First-principles data

compound  functional  remark  result
V (110)/KTaO₃ (110) stack  r2SCAN+rVV10  the interface didn't stay intact; this method failed a lab check: a work of adhesion's change between two substrates  work of separation 2.45 J/m^2; interfacial work of adhesion (bounded above by 2γ of the metal) 2.45 J/m^2; contact angle 99 deg
NbO contact to 4H-SiC (0001)  r2SCAN with HSE06 band edges  this method failed its lab check  n-type Schottky barrier 1.02 eV; p-type Schottky barrier 2.12 eV
P21/m TiS3(10-1) on P-4m2 Ga2AsP(100) [zincblende (110)]  r2SCAN+rVV10  -  work of separation 0.54 J/m^2; shortest interatomic distance across the interface 2.12 Å; dipole-induced potential shift at the interface 0.60 eV
amorphous MgO₀.₈₆N₀.₁/4H-SiC stack  r²SCAN  a learned potential made the glass  dielectric film density 2.930 g/cc; electronic dielectric constant of the gate insulator 3.139
GaS/phosphorene vdW heterojunction  HSE06 with r2SCAN's spin-orbit shift  -  calculated band gap of the bottom layer 1.554 eV; calculated band gap of the top layer 3.297 eV
I4̄2d CuInTe₂ (110)/F4̄3m AlSb (110)  r2SCAN+rVV10 with HSE06 band edges  -  VBO (film − the substrate) 0.04 eV
In₀.₀₆₂₅Al₀.₃₁₂₅Ga₀.₆₂₅P–GaP heterointerface (substrate: GaP(001))  HSE06+SOC  -  CBO (second layer − the first layer) 0.201 eV; VBO (first layer − the second layer) -0.148 eV; calculated band gap of the first layer 2.166 eV; calculated band gap of the second layer 2.218 eV
P6₃/mmc Lu (101̄0) deposited on Pnma MoO₃ (100)  r2SCAN+rVV10  this method failed a lab check: work of separation  work of separation 6.19 J/m^2
SrSi on Si(110), with segregated Ge  r2SCAN with HSE06 band edges  this method failed its lab check  n-type Schottky barrier 0.45 eV; p-type Schottky barrier 0.67 eV
crystalline ScZr on amorphous ZrO2 with 2 O/nm² between them  r²SCAN  a learned potential made the glass  Φm,vac (separated metal slab) 3.635 eV; unrelaxed work of separation 4.547 J/m^2
ScRh₃ contact to diamond (001)  r²SCAN  -  specific interface energy γi 3.75 J/m^2
Cmcm Pd₃S (001) deposited on I4̄2d CuBS₂ (110)  r2SCAN+rVV10  this method failed a lab check: work of separation  work of separation 0.98 J/m^2
Fm-3m NbC(100) on Pca21 ZrO2(100)  r2SCAN+rVV10  this method failed a lab check: work of separation  work of separation 1.83 J/m^2
Pnma Ru₂Si (010) contact to Pnma GeS (001)  r2SCAN+rVV10 with HSE06 band edges  this method failed a lab check: a barrier's change between two metals on one substrate  n-type Schottky barrier 1.17 eV; p-type Schottky barrier 0.52 eV
P6₃/mmc Ru (101̄0) deposited on P6₃/mmc InGaO₃ (0001)  r2SCAN+rVV10  -  shortest interatomic distance across the interface 1.94 Å; dipole-induced potential shift at the interface 0.07 eV
WIr3 on diamond(111)  r²SCAN  -  specific interface energy γi 4.21 J/m^2
BaHf on amorphous HfO2  r²SCAN  a learned potential made the glass; this method failed a lab check: effective work function on HfO₂  gate electrode EWF 3.375 eV
P6₃/mmc NiSb (0001) deposited on C2/c LaNbO₄ (221̄)  r2SCAN+rVV10  -  shortest interatomic distance across the interface 1.83 Å; dipole-induced potential shift at the interface 0.98 eV
F4̄3m GaSb (110) deposited on P4̄3m Cu₃TaTe₄ (110)  r2SCAN+rVV10  -  work of separation 0.64 J/m^2; shortest interatomic distance across the interface 2.48 Å; dipole-induced potential shift at the interface 0.10 eV
interface between crystalline Mo₃Be and amorphous ZrO₂, with 7 O/nm² at the interface  r²SCAN  a learned potential made the glass  Φm,vac (separated metal slab) 5.197 eV; unrelaxed work of separation 2.304 J/m^2
Pm3̄m LaAlO₃ (110) (distorted by relaxation) deposited on Fm3̄m Ir (110)  r2SCAN+rVV10  this method missed its lab check  bulk static εzz of the film material (z along the film normal) 29.5; optical permittivity ε_opt of the film material (bulk crystal, along the film normal) 4.48
Pm3̄m TmMg (111) deposited on Cmce Ba₅Sb₄ (201)  r2SCAN+rVV10  this method failed a lab check: work of separation  work of separation 1.60 J/m^2
ReSi contact to O-terminated diamond (110)  r2SCAN with HSE06 band edges  this method failed its lab check  n-type Schottky barrier 3.28 eV; p-type Schottky barrier 2.02 eV
Cu (111)/anatase-type TiO₂ (101) stack  r2SCAN+rVV10  this method failed a lab check: a work of adhesion's change between two substrates  work of separation 0.73 J/m^2; interfacial work of adhesion (bounded above by 2γ of the metal) 0.73 J/m^2; contact angle 127 deg